First-principles data

* wurtzite CoO(0001) (5.7 bridging OH/nm²) as oxidised cobalt, relative to amorphous SiO2 (4.1 OH/nm²), initial uptake of bis(tert-butylimido)bis(dimethylamido)molybdenum with no inhibitor, precursor at 10 Pa: transition-state theory on HSE06-D3(BJ)//r2SCAN+rVV10 (no better than guessing on published processes) (remark: r2SCAN+rVV10 missed its lab check on sticking probabilities; first steps on ideal surfaces, not a film's selectivity; one patch of a glass that a learned potential made; the slab has a lower form; this approach missed its lab check on selectivity; uptake on SiO2 may be too high) lg of the uptake rate on surface-oxidised Co relative to that on SiO2, at 150 °C 0.0, lg of the uptake rate on surface-oxidised Co relative to that on SiO2, at 250 °C 0.0, lg of the uptake rate on surface-oxidised Co relative to that on SiO2, at 350 °C 0.0
* Ru(0001), with a full layer of H in fcc hollows, methoxo(methyl)bis(methylcyclopentadienyl)hafnium adsorbed, 1.01 nm² cell: transition-state theory on optB88-vdW//r2SCAN+rVV10 (remark: not checked against measurements; another reaction may be faster; crowded by its periodic images) molecular desorption activation energy from the local Arrhenius slope at 250 °C 0.91 eV, common logarithm of k_des in s⁻¹ for the molecularly adsorbed species leaving intact at 150 °C 7.7, common logarithm of k_des in s⁻¹ for the molecularly adsorbed species leaving intact at 250 °C 9.8, common logarithm of k_des in s⁻¹ for the molecularly adsorbed species leaving intact at 350 °C 11.2, common logarithm of k_des in s⁻¹ for the molecularly adsorbed species leaving intact at 450 °C 12.2
* bare (100) face of TiN, reaction Co(CO)3(NO) → O* + C3CoNO3* at a full inhibitor layer of butanethiol (bound by BuSH → C4H9S* + ½ H2; 5.6 per nm²), 1.78 nm² cell, gas at 10 Pa: transition-state theory on optB88-vdW//r2SCAN+rVV10 (remark: not checked against measurements; a higher saddle may lie on the way; an unconfirmed saddle; its electronic state is in doubt; the inhibitors move aside, over an unknown barrier; the reference layer relaxed to a lower form; with estimated vibrations) Arrhenius parameter E_a for the rate constant from the adsorbed state at 250 °C 2.55 eV, decadic logarithm of the rate coefficient in s⁻¹ for reaction out of the adsorbed state at 250 °C -13.9
* Co native oxide surface model: wurtzite CoO(0001), 5.7 OH/nm², all bridging, reaction Ru(tmm)(CO)3 → Ru(tmm)(CO)2* + CO (Ru(tmm)(CO)3 = tricarbonyl(trimethylenemethane)ruthenium) at a full inhibitor layer of ethanol (bound by EtOH + OH* → C2H5O* + H2O; 5.7 per nm²), 1.40 nm² cell, gas at 10 Pa: transition-state theory on r2SCAN+rVV10 (remark: not checked against measurements; from a constrained structure, not a true saddle; the inhibitors move aside, over an unknown barrier; with estimated vibrations) log10 of the frequency factor for reaction of the adsorbed molecule in s⁻¹ at 250 °C 13.0, decadic logarithm of the rate coefficient in s⁻¹ for reaction out of the adsorbed state at 250 °C -30.5
* amorphous Si3N4 film surface with NH2 and NH site densities of 4.3 and 4.3 nm⁻², respectively, bis(ethylcyclopentadienyl)ruthenium adsorbed on a full inhibitor layer of (3-aminopropyl)triethoxysilane (bound by APTES → SiC9H22NO3* + H*; 1.7 per nm²), less one molecule per cell,, 1.16 nm² cell: HSE06-D3(BJ)//r2SCAN+rVV10 (remark: not checked against measurements; one patch of a glass that a learned potential made; the slab has a lower form) energy of molecular adsorption, with negative values meaning bound -1.26 eV
* non-crystalline Al2O3 with 7.2 surface OH groups per square nanometer, reaction [C2H3O2]* + MoO2(acac)2 → acac* + [C2H3O2]MoO2(acac)* (MoO2(acac)2 = bis(acetylacetonato)dioxomolybdenum) at a full inhibitor layer of acetic acid (bound by AcOH + OH* → C2H3O2* + H2O; 5.4 per nm²), less one molecule per cell,, 1.11 nm² cell, gas at 10 Pa: transition-state theory on optB88-vdW//r2SCAN+rVV10 (remark: not checked against measurements; from a constrained structure, not a true saddle; one patch of a glass that a learned potential made; the product can fall back, so it assumes a further step that takes 1 s; the reference layer relaxed to a lower form; the slab has a lower form; with estimated vibrations) log10(r_net / s⁻¹) per site at 150 °C, competing reactions neglected -22.2, log10(r_net / s⁻¹) per site at 250 °C, competing reactions neglected -20.1, log10(r_net / s⁻¹) per site at 350 °C, competing reactions neglected -19.7
* non-crystalline HfO2 with 6.7 surface OH groups per square nanometer, tris(acetylacetonato)ruthenium adsorbed, 2.39 nm² cell, gas at 10 Pa: transition-state theory on rev-vdW-DF2//r2SCAN+rVV10 (remark: not checked against measurements; one patch of a glass that a learned potential made) common logarithm of the fraction of sites occupied by the intact molecule at equilibrium at 250 °C, disregarding reactions -6.3
* bare cubic TaN(100), distorted, reaction hexyne → C6H9* + H* (by C-H scission, on the surface's metal atoms; hexyne = 3-hexyne), 1.54 nm² cell: r2SCAN+rVV10 (remark: a structure isn't fully relaxed; the ideal slab's distortion is peculiar to this cell) transition-state Bader charge of the reacting Ta atom 1.87 e, transition-state Bader charge of the reacting C atom -0.27 e, transition-state Bader charge of the reacting H atom -0.16 e